Computed values

When gaseous Ni(dmamp)2 (name: bis(1-dimethylamino-2-methyl-2-propoxo)nickel) is calculated with binary-encounter-Bethe (BEB) theory on Hartree-Fock orbitals with an ωB97M-V threshold (remark: not checked against measurements; Hartree-Fock's electronic state may differ from DFT's), the total electron ionization cross section at 50 eV is 35.3 Å², the total electron ionization cross section at 70 eV is 38.9 Å², the total electron ionization cross section at 100 eV is 39.2 Å², the total electron ionization cross section at 200 eV is 32.9 Å², the total electron ionization cross section at 500 eV is 20.2 Å² and the total electron ionization cross section at 1000 eV is 12.5 Å².
We ran binary-encounter-Bethe (BEB) theory on Hartree-Fock orbitals with an ωB97M-V threshold on gaseous CClI2 (name: chlorodiiodomethyl radical) (remark: not checked against measurements) and found that its total electron ionization cross section at 50 eV is 14.6 Å², its total electron ionization cross section at 70 eV is 14.7 Å², its total electron ionization cross section at 100 eV is 13.7 Å², its total electron ionization cross section at 200 eV is 10.2 Å², its total electron ionization cross section at 500 eV is 5.67 Å² and its total electron ionization cross section at 1000 eV is 3.37 Å².
We ran binary-encounter-Bethe (BEB) theory on Hartree-Fock orbitals with an ωB97M-V threshold on gaseous Ir(allyl)(CO) (name: (allyl)(carbonyl)iridium) (remark: not checked against measurements; Hartree-Fock's electronic state may differ from DFT's) and found that its total electron ionization cross section at 50 eV is 15.9 Å², its total electron ionization cross section at 70 eV is 16.8 Å², its total electron ionization cross section at 100 eV is 16.4 Å², its total electron ionization cross section at 200 eV is 13.3 Å², its total electron ionization cross section at 500 eV is 7.90 Å² and its total electron ionization cross section at 1000 eV is 4.82 Å².
When gaseous MoCpH2 (name: (cyclopentadienyl)dihydridomolybdenum) is calculated with binary-encounter-Bethe (BEB) theory on Hartree-Fock orbitals with an ωB97M-V threshold (remark: not checked against measurements; Hartree-Fock's electronic state may differ from DFT's), the total electron ionization cross section at 50 eV is 15.5 Å², the total electron ionization cross section at 70 eV is 16.2 Å², the total electron ionization cross section at 100 eV is 15.7 Å², the total electron ionization cross section at 200 eV is 12.4 Å², the total electron ionization cross section at 500 eV is 7.26 Å² and the total electron ionization cross section at 1000 eV is 4.40 Å².
We ran binary-encounter-Bethe (BEB) theory on Hartree-Fock orbitals with an ωB97M-V threshold on gaseous Si(NMe2)2(OMe) (name: bis(dimethylamido)(methoxo)silicon) (remark: not checked against measurements) and found that its total electron ionization cross section at 50 eV is 20.9 Å², its total electron ionization cross section at 70 eV is 22.4 Å², its total electron ionization cross section at 100 eV is 22.0 Å², its total electron ionization cross section at 200 eV is 17.6 Å², its total electron ionization cross section at 500 eV is 10.4 Å² and its total electron ionization cross section at 1000 eV is 6.32 Å².